Relaxed structures from a DFT study of these cases:
- C on O's site with added H near the interface of amorphous Al2O3 on amorphous InGa3Zn2O8
- C on O's site near the interface of amorphous Al2O3 on amorphous InGa3Zn2O8

They can include metastable forms and reference structures, such as a clean host or a free molecule. Learned potentials proposed many of the starting structures, and made any amorphous part.

A periodic cell (Al52CGa30HIn10O157Zn20, charge +3), relaxed in r2SCAN:
271
Lattice="11 0 0 0 11 0 0 0 25.3497" pbc="T T T"
Ga 8.409 3.861 0.226
O 7.896 9.391 0.242
O 0.288 9.931 0.254
In 2.568 3.947 0.412
Zn 7.6 0.368 0.687
Zn 3.644 0.729 0.673
Ga 9.615 9.097 0.917
Ga 5.608 5.202 0.989
O 5.942 7.161 0.983
O 3.747 5.523 1.137
Ga 3.257 7.326 1.075
O 5.811 3.195 1.226
O 8.941 5.428 1.18
In 10.938 6.18 1.203
O 1.435 7.752 1.235
O 9.056 2.77 1.594
O 3.013 2.345 1.669
Zn 0.006 2.901 1.677
O 3.289 10.13 1.681
O 0.416 0.996 1.763
Zn 1.427 9.86 1.88
O 9.017 10.568 2.111
O 6.321 0.409 2.15
O 0.788 4.53 2.341
O 9.856 7.792 2.334
Ga 6.02 2.121 2.664
Zn 8.335 6.394 2.791
O 3.941 7.841 2.756
O 6.004 5.423 2.875
Ga 5.671 7.258 3.05
Ga 10.286 0.421 3.131
Zn 8.749 3.581 3.265
Ga 2.792 2.067 3.439
O 7.307 7.949 3.383
Ga 3.828 9.909 3.397
In 7.316 9.998 3.357
O 0.364 9.866 3.58
O 4.616 2.56 3.915
Ga 10.752 8.1 3.933
O 7.23 2.498 4.02
Zn 4.752 4.591 3.996
O 1.03 6.789 3.978
O 2.842 0.393 4.084
Ga 1.244 4.889 4.096
O 9.914 1.862 4.258
O 8.8 5.171 4.278
O 5.436 9.95 4.291
Zn 2.91 7.176 4.417
O 1.688 2.981 4.554
O 3.089 5.205 4.778
O 8.578 10.701 4.901
O 3.024 9.002 5.02
Zn 1.612 10.361 5.077
O 5.064 7.255 5.17
Ga 8.2 1.498 5.267
Ga 5.401 2.411 5.631
O 10.059 8.04 5.632
Zn 10.764 2.834 5.709
O 5.834 4.244 5.775
O 0.455 4.697 5.839
Ga 4.851 9.002 5.777
In 7.81 4.867 6.081
O 6.549 1.123 6.247
O 8.721 2.834 6.543
In 2.384 3.887 6.535
Zn 4.774 5.909 6.467
Zn 10.591 6.292 6.52
In 8.924 9.515 6.57
O 0.484 10.392 6.584
O 3.926 2.409 6.785
O 6.896 9.072 6.997
O 4.505 10.153 7.174
O 0.907 2.376 7.328
O 8.975 5.827 7.443
O 1.095 7.089 7.491
Zn 1.636 0.554 7.617
Ga 0.692 8.83 7.596
Ga 6.28 10.771 7.665
O 3.541 5.14 7.816
O 6.143 6.047 7.847
O 8.414 0.141 8.067
O 9.965 9.015 8.426
Ga 4.332 1.93 8.512
In 7.858 2.259 8.465
Zn 2.526 6.66 8.659
In 6.302 7.914 8.711
O 6.004 1.291 8.814
O 4.107 7.837 8.834
O 1.874 9.539 8.774
O 3.106 0.668 8.934
Ga 3.782 9.682 8.926
Ga 0.113 2.651 8.987
Ga 5.297 4.807 9.022
Zn 8.636 5.119 9.182
O 6.971 4.005 9.26
O 9.477 3.234 9.525
O 5.714 9.848 9.499
O 0.016 0.849 9.58
O 4.251 3.305 9.745
O 1.282 3.897 9.67
Ga 9.43 10.861 9.661
H 4.474 6.908 9.817
Ga 9.544 7.971 9.86
O 7.776 7.501 10.104
Zn 1.624 10.932 10.221
O 10.034 6.267 10.276
O 4.824 6.077 10.374
O 8.179 0.965 10.589
Ga 2.666 3.151 10.643
Zn 6.314 0.277 10.689
O 2.046 6.729 10.77
O 9.921 9.497 10.978
O 2.905 9.731 11.129
In 0.492 5.184 11.259
O 2.166 1.551 11.396
In 9 2.559 11.694
Zn 8.286 6.467 11.702
Ga 3.592 5.931 11.77
Ga 2.141 8.275 11.887
O 2.587 4.379 12.038
O 5.166 0.885 12.081
O 10.957 3.271 12.181
O 8.711 4.711 12.161
Zn 3.464 0.141 12.371
Ga 0.85 1.511 12.751
C 5.112 4.851 12.761
O 6.244 5.127 12.788
Ga 9.97 9.21 12.835
O 3.531 7.439 12.868
O 10.051 1.013 13.033
O 8.586 7.919 12.98
O 0.636 8.281 13.032
Ga 5.644 2.195 13.274
O 7.413 2.717 13.261
O 0.387 5.609 13.345
O 1.794 10.968 13.43
Zn 3.452 3.365 13.566
Al 8.149 4.276 13.765
O 6.86 10.244 13.798
O 1.519 2.673 14.03
Al 0.223 3.977 13.967
Ga 7.318 8.562 14.141
Al 0.629 7.009 14.344
O 9.818 9.903 14.555
O 9.591 3.727 14.654
Al 3.806 7.494 14.656
Ga 9.693 0.767 14.85
O 7.638 5.635 14.792
O 5.856 7.632 14.943
O 4.279 5.751 15.026
O 3.424 9.277 15.021
O 5.569 1.549 15.103
Al 2.064 10.474 15.085
O 2.144 6.813 15.17
Al 6.558 0.078 15.279
O 10.342 7.25 15.533
O 3.323 3.459 15.592
Al 5.959 5.831 15.577
O 0.914 4.283 15.769
Al 2.657 5.182 15.828
O 8.174 0.487 15.931
Al 1.629 2.501 15.88
O 2.461 0.931 16.007
O 10.745 1.835 16.034
Al 8.723 6.531 15.965
O 8.187 8.319 15.953
Al 10.106 8.967 16.1
O 0.815 9.668 16.067
Al 4.855 2.778 16.21
O 5.958 4.17 16.394
O 5.828 9.902 16.387
Al 9.892 3.487 16.461
Al 4.173 9.437 16.628
Al 6.481 8.25 16.804
O 9.1 5.106 16.95
O 8.21 2.839 17.069
O 6.91 6.426 17.094
O 4.391 7.754 17.096
Al 7.426 4.381 17.396
Al 8.103 1.192 17.575
O 2.752 5.371 17.576
O 4.478 2.003 17.698
O 3.09 10.216 17.657
O 1.748 2.595 17.773
Al 1.362 9.648 17.781
Al 2.874 1.039 17.938
O 10.323 9.112 18.051
O 10.498 3.456 18.214
Al 3.117 7.031 18.157
O 1.607 7.967 18.192
O 6.658 0.593 18.344
Al 1.424 4.36 18.381
O 9.534 0.784 18.508
Al 0.101 1.793 18.535
O 6.992 8.573 18.459
O 1.095 0.226 18.57
O 0.304 5.718 18.559
Al 9.641 5.056 18.936
Al 10.964 7.421 18.92
Al 7.421 6.867 18.952
O 9.177 6.885 18.957
O 7.632 4.84 19.085
Al 5.29 1.584 19.251
Al 6.526 10.082 19.436
Al 9.608 10.216 19.367
O 3.565 0.949 19.685
O 4.895 9.365 19.721
O 3.631 6.82 19.801
O 6.104 2.957 20.139
O 2.082 4.257 20.083
O 6.125 6.493 20.102
O 0.658 1.906 20.239
O 8.117 10.055 20.254
Al 1.163 0.157 20.485
O 5.887 0.5 20.649
Al 6.283 4.745 20.557
O 0.347 7.506 20.642
O 2.277 9.74 20.593
O 9.915 4.743 20.664
Al 5.066 7.857 20.709
Al 3.943 10.494 20.711
O 10.623 10.313 20.76
Al 3.095 5.533 20.857
Al 1.468 3.04 21.256
O 4.533 4.674 21.448
Al 6.71 1.866 21.507
Al 0.184 5.846 21.538
Al 1.877 8.161 21.555
O 6.397 8.594 21.7
O 1.929 6.267 21.942
Al 7.755 9.592 21.941
O 8.391 2.374 21.968
O 3.738 8.162 21.95
O 7.32 4.921 22.052
Al 9.008 4.25 22.152
O 1.174 0.413 22.272
O 2.845 2.462 22.258
O 0.55 3.998 22.38
O 4.073 10.926 22.509
Al 10.779 10.199 22.594
Al 4.27 3.424 22.687
O 9.256 9.079 22.728
O 9.918 6.052 22.761
O 7.248 0.11 22.894
O 5.764 2.505 22.858
O 0.954 8.84 23.039
Al 2.64 0.838 23.06
Al 8.584 1.39 23.46
Al 6.704 5.771 23.494
Al 9.368 7.488 23.54
Al 4.309 7.92 23.575
Al 5.522 10.785 23.577
O 5.145 6.426 23.664
O 10.091 0.516 23.854
O 9.376 3.791 23.939
Al 0.139 3.992 24.061
O 7.717 7.118 24.054
O 5.48 9.136 24.25
O 4.15 3.515 24.441
O 2.195 0.581 24.706
O 2.955 8.025 24.703
Al 5.811 2.628 24.777
O 6.741 4.554 24.842
Al 1.132 8.42 24.794
O 5.223 0.897 24.907
O 7.64 1.957 24.862
O 1.014 5.199 24.992
O 10.363 7.716 24.991
O 0.607 2.63 25.086
Al 6.718 8.172 25.109
Al 0.48 0.79 25.208

A periodic cell (Al52CGa30HIn10O157Zn20, charge +1), relaxed in r2SCAN:
271
Lattice="11 0 0 0 11 0 0 0 25.3497" pbc="T T T"
Ga 8.395 3.874 0.243
O 7.887 9.385 0.239
O 0.281 9.931 0.254
In 2.549 3.931 0.428
Zn 7.606 0.367 0.684
Zn 3.641 0.71 0.665
Ga 9.604 9.087 0.919
Ga 5.587 5.213 0.991
O 5.896 7.166 0.981
O 3.723 5.515 1.139
Ga 3.253 7.325 1.077
O 5.797 3.188 1.224
O 8.933 5.431 1.208
In 10.935 6.174 1.222
O 1.425 7.75 1.232
O 9.018 2.78 1.618
O 3.008 2.32 1.668
Zn 10.967 2.882 1.702
O 3.281 10.112 1.671
O 0.396 0.982 1.771
Zn 1.414 9.86 1.887
O 6.311 0.383 2.131
O 9.011 10.561 2.107
O 0.786 4.501 2.341
O 9.844 7.783 2.328
Ga 6.01 2.095 2.649
Zn 8.325 6.373 2.84
O 3.915 7.827 2.767
O 5.981 5.415 2.872
Ga 5.643 7.244 3.105
Ga 10.276 0.392 3.156
Zn 8.712 3.576 3.307
Ga 2.791 2.034 3.442
O 7.291 7.943 3.353
Ga 3.807 9.869 3.395
In 7.31 9.989 3.362
O 0.36 9.839 3.587
O 4.613 2.519 3.908
O 1.01 6.751 3.94
Ga 10.737 8.073 3.932
O 7.219 2.442 4.009
Zn 4.753 4.551 4.003
O 2.807 0.352 4.068
Ga 1.252 4.848 4.104
O 9.916 1.855 4.255
O 8.729 5.151 4.339
O 5.423 9.923 4.276
Zn 2.867 7.155 4.442
O 1.702 2.959 4.552
O 3.09 5.192 4.774
O 8.608 10.671 4.885
O 3.024 8.977 5.027
O 5.082 7.237 5.146
Zn 1.605 10.335 5.115
Ga 8.202 1.464 5.267
Ga 5.412 2.37 5.63
O 9.976 7.956 5.581
Zn 10.724 2.817 5.75
O 5.827 4.205 5.757
O 0.457 4.659 5.839
Ga 4.863 8.978 5.779
O 6.554 1.059 6.217
In 7.771 4.875 6.198
Zn 4.741 5.888 6.441
O 8.721 2.793 6.539
Zn 10.605 6.271 6.529
In 2.375 3.837 6.567
In 8.968 9.483 6.581
O 0.432 10.305 6.583
O 3.934 2.365 6.771
O 6.917 9.036 6.984
O 4.512 10.121 7.168
O 0.9 2.308 7.316
O 1.221 7.069 7.313
O 9.042 5.764 7.508
Ga 0.719 8.755 7.624
Zn 1.561 0.466 7.707
Ga 6.289 10.714 7.66
O 3.55 5.123 7.796
O 6.161 6.029 7.773
O 8.49 0.08 8.065
O 9.991 8.851 8.4
Ga 4.353 1.871 8.497
In 7.899 2.191 8.475
Zn 2.532 6.643 8.676
In 6.311 7.865 8.731
O 1.881 9.559 8.749
O 6.035 1.246 8.778
O 4.133 7.811 8.844
Ga 3.799 9.648 8.945
O 3.139 0.619 8.953
Ga 0.144 2.622 9
Ga 5.321 4.777 8.983
O 7 3.976 9.1
Zn 8.662 5.071 9.267
O 9.497 3.178 9.526
O 5.75 9.816 9.475
O 0.079 0.797 9.553
O 1.312 3.889 9.583
O 4.284 3.28 9.674
Ga 9.467 10.845 9.689
Ga 9.541 7.911 9.896
H 4.482 6.815 9.961
O 7.765 7.49 10.139
Zn 1.685 10.901 10.294
O 4.915 6.002 10.399
O 9.954 6.192 10.389
O 1.765 6.915 10.5
O 8.202 0.951 10.558
Ga 2.711 3.211 10.6
Zn 6.363 0.209 10.679
O 9.957 9.48 10.948
O 2.97 9.667 11.143
In 0.635 5.268 11.225
O 2.191 1.607 11.361
In 9.018 2.578 11.705
Zn 8.342 6.448 11.823
Ga 2.266 8.097 11.798
O 2.608 4.54 11.863
O 5.169 0.853 11.998
O 10.946 3.371 12.149
O 8.327 4.625 12.133
Ga 4.221 5.52 12.085
Zn 3.502 0.11 12.376
Ga 0.902 1.593 12.722
O 3.639 7.215 12.798
Ga 10.06 9.248 12.821
O 10.143 1.024 12.954
Ga 5.814 2.22 13.026
C 5.115 4.045 12.993
O 8.654 7.979 12.965
O 0.735 8.322 13.016
O 7.645 2.406 13.321
O 0.296 5.671 13.327
O 1.844 0.053 13.41
Zn 3.326 3.472 13.673
O 6.86 10.255 13.741
Al 7.929 4.21 13.811
Al 0.124 4.045 13.942
O 6.095 4.531 13.92
O 1.485 2.781 14.024
Ga 7.361 8.589 14.136
Al 0.6 7.061 14.321
O 9.826 9.992 14.517
O 9.518 3.73 14.634
Al 3.791 7.478 14.608
Ga 9.629 0.885 14.758
O 7.821 5.757 14.798
O 5.884 7.622 14.884
O 5.521 1.635 14.957
O 3.403 9.274 14.977
O 2.107 6.838 15.132
Al 2.053 10.51 15.054
Al 6.521 0.157 15.18
O 4.235 5.859 15.227
Al 5.999 5.708 15.318
O 10.361 7.338 15.554
O 3.258 3.514 15.701
O 0.818 4.314 15.811
O 8.134 0.573 15.871
Al 1.587 2.551 15.889
Al 2.648 5.251 15.88
O 8.195 8.409 15.948
O 2.429 0.975 15.98
O 10.723 1.872 16.016
Al 8.748 6.61 16.015
O 0.809 9.719 16.05
Al 10.085 9.052 16.066
Al 4.866 2.838 16.152
O 5.819 9.952 16.305
Al 9.921 3.571 16.442
O 5.947 4.21 16.494
Al 4.173 9.486 16.576
Al 6.426 8.237 16.748
O 9.153 5.175 17.001
O 8.234 2.925 17.082
O 6.986 6.468 17.1
O 4.43 7.854 17.158
Al 7.433 4.483 17.393
Al 8.107 1.262 17.518
O 4.498 2 17.632
O 2.695 5.441 17.624
O 3.089 10.264 17.615
O 1.737 2.612 17.785
Al 1.358 9.693 17.752
Al 2.886 1.085 17.893
O 10.323 9.163 18.046
O 10.526 3.505 18.233
Al 3.136 7.095 18.162
O 1.616 8.026 18.204
O 6.677 0.646 18.323
Al 1.377 4.395 18.388
O 6.97 8.637 18.406
O 9.519 0.824 18.49
Al 0.099 1.825 18.523
O 1.087 0.248 18.576
O 0.295 5.778 18.619
Al 9.626 5.114 18.937
Al 7.417 6.941 18.91
Al 10.959 7.487 18.922
O 9.173 6.96 18.999
O 7.649 4.889 19.106
Al 5.302 1.636 19.2
Al 9.591 10.256 19.349
Al 6.529 10.131 19.375
O 3.582 1 19.649
O 3.628 6.867 19.816
O 4.916 9.412 19.753
O 6.093 3.016 20.116
O 2.066 4.277 20.09
O 6.133 6.553 20.088
O 0.64 1.925 20.243
O 8.096 10.061 20.244
Al 1.146 0.181 20.476
Al 6.309 4.805 20.524
O 5.894 0.562 20.63
O 2.292 9.79 20.606
O 9.912 4.776 20.667
O 0.347 7.574 20.651
Al 5.064 7.894 20.72
Al 3.954 10.565 20.69
Al 3.085 5.558 20.843
O 10.6 10.345 20.756
Al 1.447 3.064 21.255
O 4.526 4.712 21.447
Al 6.694 1.939 21.475
Al 0.168 5.9 21.509
Al 1.883 8.196 21.551
O 6.377 8.592 21.766
O 1.911 6.284 21.931
Al 7.739 9.597 21.929
O 8.378 2.394 21.978
O 7.319 4.946 22.05
O 3.726 8.177 21.966
Al 9.019 4.287 22.16
O 1.158 0.433 22.272
O 2.833 2.485 22.255
O 0.517 3.991 22.394
O 4.073 10.96 22.5
Al 10.768 10.212 22.585
Al 4.258 3.456 22.678
O 9.912 6.084 22.749
O 9.245 9.089 22.722
O 7.242 0.098 22.907
O 5.756 2.539 22.851
O 0.951 8.863 23.044
Al 2.629 0.857 23.053
Al 8.553 1.375 23.448
Al 6.695 5.778 23.497
Al 9.351 7.505 23.542
Al 4.302 7.927 23.582
Al 5.517 10.785 23.568
O 5.136 6.432 23.678
O 10.072 0.52 23.855
O 9.359 3.844 23.959
Al 0.124 3.995 24.074
O 7.708 7.119 24.072
O 5.454 9.15 24.276
O 4.132 3.524 24.438
O 2.182 0.595 24.701
O 2.943 8.02 24.704
Al 5.798 2.638 24.77
O 6.726 4.561 24.849
Al 1.122 8.421 24.794
O 5.21 0.907 24.891
O 7.633 1.96 24.859
O 1.005 5.197 25.003
O 10.355 7.716 24.989
O 0.576 2.628 25.103
Al 6.696 8.172 25.119
Al 0.465 0.789 25.211

A periodic cell (Al52CGa30HIn10O157Zn20, charge +5), relaxed in r2SCAN:
271
Lattice="11 0 0 0 11 0 0 0 25.3497" pbc="T T T"
Ga 8.318 3.899 0.228
O 7.871 9.39 0.208
O 0.324 9.891 0.284
In 2.581 3.858 0.358
O 5.544 7.096 0.427
Zn 7.444 0.315 0.612
Zn 3.687 0.659 0.697
Ga 5.574 5.215 0.931
Ga 9.6 9.117 0.904
Ga 3.438 7.265 1.011
O 8.892 5.484 1.06
O 5.95 3.245 1.179
O 3.707 5.398 1.196
In 10.952 6.189 1.223
O 1.531 7.694 1.215
O 9.053 2.829 1.567
Zn 10.996 2.899 1.637
O 0.445 1.023 1.734
O 3.088 2.306 1.671
O 3.317 10.131 1.789
Zn 1.488 9.639 1.893
O 8.999 10.565 2.12
O 6.269 0.419 2.187
O 9.843 7.799 2.3
O 0.701 4.522 2.362
Ga 6.053 2.162 2.632
Zn 8.261 6.427 2.667
O 6.018 5.559 2.781
O 3.972 7.787 2.758
O 7.215 8.035 2.985
Ga 10.326 0.415 3.06
Zn 8.758 3.668 3.214
Ga 2.815 2.059 3.442
Ga 5.629 7.31 3.405
In 7.296 10.04 3.397
Ga 3.891 9.969 3.496
O 0.37 9.851 3.565
Zn 4.703 4.66 3.833
O 4.646 2.635 3.869
Ga 10.646 8.122 3.935
O 7.271 2.541 3.979
O 0.917 6.799 3.961
Ga 1.22 4.902 4.074
O 2.9 0.43 4.205
O 9.983 1.831 4.236
O 8.8 5.272 4.195
Zn 2.777 7.207 4.267
O 5.459 9.831 4.432
O 1.726 3.007 4.56
O 3.084 5.279 4.707
O 2.994 8.955 5.028
Zn 1.589 10.335 5.049
O 8.501 10.72 4.986
Ga 8.296 1.562 5.197
O 5.229 7.276 5.232
Ga 5.458 2.562 5.568
O 5.907 4.366 5.643
O 9.941 8.084 5.616
Zn 10.781 2.89 5.697
O 0.481 4.749 5.829
In 7.883 4.945 6.028
Ga 4.66 8.914 5.981
O 6.648 1.343 6.272
O 8.805 2.918 6.467
In 2.421 3.964 6.486
Zn 4.895 5.9 6.467
Zn 10.619 6.374 6.479
O 0.571 10.419 6.646
In 8.915 9.571 6.672
O 4.008 2.532 6.76
O 4.449 10.508 7.018
O 6.905 9.211 7.253
O 0.91 2.494 7.366
O 9.04 5.843 7.435
Ga 6.224 10.91 7.399
Zn 1.674 0.718 7.472
O 1.097 7.155 7.466
Ga 0.723 8.89 7.706
O 3.61 5.17 7.795
O 4.144 8.092 7.825
O 6.237 6.088 7.876
O 8.643 0.292 8.127
Zn 2.726 6.823 8.34
In 7.881 2.269 8.355
O 9.986 8.99 8.441
Ga 4.347 1.978 8.473
Ga 3.756 9.825 8.675
O 5.988 1.196 8.793
O 3.01 0.801 8.876
In 6.073 7.91 8.879
O 1.944 9.473 8.919
Ga 0.138 2.711 9.036
Ga 5.329 4.874 9.022
Zn 8.546 5.13 9.115
O 6.953 3.944 9.151
O 9.478 3.279 9.532
O 4.259 3.348 9.723
O 1.327 3.992 9.717
O 5.291 9.723 9.747
Ga 9.432 0.003 9.81
O 0.043 0.979 9.803
Ga 9.381 8.055 9.867
Zn 1.665 0.017 10.212
O 7.637 7.675 10.216
O 5.056 6.215 10.323
O 9.804 6.33 10.362
Zn 6.199 0.25 10.577
O 8.094 0.979 10.726
Ga 2.708 3.256 10.658
O 2.044 6.861 10.691
O 9.856 9.537 11.004
In 0.419 5.367 11.074
O 2.74 9.887 11.316
O 2.331 1.704 11.521
Ga 3.717 6.344 11.458
In 9.036 2.655 11.662
Zn 8.032 6.502 11.744
O 5.761 3.855 11.876
Ga 2.025 8.376 11.896
O 10.969 3.521 12.114
O 3.015 4.631 12.11
O 5.26 0.894 12.219
O 8.251 4.686 12.198
Zn 3.528 0.149 12.502
H 2.229 5.021 12.629
C 5.129 3.358 12.66
Ga 0.969 1.503 12.8
O 3.513 7.56 12.828
Ga 9.86 9.168 12.834
O 10.168 1.159 12.98
O 8.335 8.052 13.017
O 0.531 8.265 12.999
O 0.894 5.654 13.221
O 7.661 2.474 13.47
O 1.882 0.069 13.607
Ga 6.377 1.168 13.636
Zn 3.504 3.308 13.823
Al 0.339 4.086 13.855
Al 8.111 4.174 13.882
O 1.63 2.795 13.979
Al 0.693 7.054 14.337
Ga 7.218 8.761 14.3
O 6.822 10.532 14.35
O 9.733 4.152 14.507
O 9.777 9.957 14.491
Al 3.81 7.567 14.621
Ga 9.73 0.83 14.779
O 7.447 5.576 14.755
O 4.218 5.749 14.899
O 5.768 7.725 14.983
O 3.477 9.331 15.113
O 2.166 6.935 15.245
O 5.563 1.564 15.314
Al 2.096 10.519 15.261
O 10.273 7.31 15.352
Al 5.835 5.845 15.596
O 3.329 3.467 15.725
O 0.953 4.389 15.729
O 10.767 2.039 15.812
Al 8.666 6.58 15.824
Al 1.583 2.566 15.947
Al 2.658 5.273 15.872
O 8.135 8.365 15.987
Al 6.665 0.329 16.148
O 8.464 0.534 16.089
Al 10.066 9.021 16.073
O 0.776 9.662 16.09
O 2.415 1.01 16.159
Al 9.971 3.734 16.279
Al 4.819 2.755 16.446
O 8.197 3.105 16.376
O 5.796 4.233 16.535
Al 4.163 9.396 16.76
O 5.828 9.906 16.763
O 9.165 5.276 16.876
O 6.906 6.409 17.048
Al 6.434 8.202 16.974
Al 7.447 4.498 17.204
O 4.444 7.712 17.206
Al 8.502 1.724 17.472
O 2.869 5.403 17.625
O 6.789 1.312 17.743
O 2.969 10.142 17.682
O 4.306 1.944 17.944
O 1.553 2.72 17.852
Al 1.238 9.556 17.87
Al 2.737 0.938 18.118
O 9.952 3.215 18.105
O 10.316 9.061 18.061
O 1.57 7.83 18.193
Al 3.177 7.054 18.309
O 0.968 0.249 18.496
Al 1.677 4.405 18.509
O 0.297 5.466 18.539
O 9.497 0.816 18.582
Al 0.009 1.838 18.645
O 7.013 8.414 18.603
Al 9.594 4.908 18.943
Al 10.96 7.236 18.936
O 7.651 4.739 18.957
Al 7.461 6.724 19.007
O 9.209 6.751 19.033
Al 5.658 1.631 19.071
Al 9.607 10.231 19.355
O 4.74 9.132 19.743
Al 6.446 9.635 19.833
O 3.038 0.665 19.933
O 3.622 6.708 19.96
O 6.138 6.349 20.117
O 6.261 2.86 20.188
O 2.152 4.207 20.199
O 8.157 10.017 20.245
O 6.026 0.404 20.262
O 0.566 1.92 20.303
Al 1.234 0.148 20.428
O 1.986 9.453 20.419
Al 6.29 4.615 20.563
O 9.928 4.631 20.669
O 0.314 7.278 20.664
Al 3.645 10.107 20.75
O 10.608 10.363 20.762
Al 5.045 7.623 20.912
Al 3.136 5.437 21.039
Al 1.477 2.959 21.309
O 4.573 4.483 21.436
O 6.469 8.685 21.444
Al 6.824 1.623 21.513
Al 0.193 5.704 21.606
Al 1.755 8.05 21.563
O 3.614 8.421 21.928
Al 7.857 9.614 21.949
O 8.455 2.343 21.954
O 7.342 4.865 22.019
Al 8.991 4.177 22.114
O 1.955 6.222 22.067
O 1.254 0.293 22.239
O 2.817 2.415 22.336
O 0.579 3.97 22.407
O 4.103 10.927 22.416
Al 10.81 10.192 22.565
O 7.16 0.105 22.699
Al 4.318 3.248 22.654
O 5.78 2.307 22.82
O 9.9 5.922 22.835
O 5.184 6.662 22.804
O 9.292 9.055 22.769
Al 2.676 0.768 23.043
O 0.908 8.769 23.044
Al 6.643 5.833 23.333
Al 9.382 7.434 23.547
Al 4.277 8.015 23.503
Al 5.526 10.86 23.483
Al 8.882 1.737 23.573
O 10.187 0.561 23.876
O 9.402 3.578 23.934
O 7.663 7.157 23.946
Al 0.16 3.985 24.082
O 5.511 9.184 24.092
O 4.22 3.491 24.402
O 2.265 0.51 24.704
Al 5.85 2.594 24.736
O 6.68 4.624 24.704
O 2.976 7.963 24.658
O 7.646 1.954 24.845
Al 1.144 8.362 24.79
O 5.286 0.849 24.939
O 1.008 5.185 25.017
O 10.357 7.689 25.005
Al 6.687 8.217 25.016
O 0.711 2.615 25.067
Al 0.562 0.744 25.228
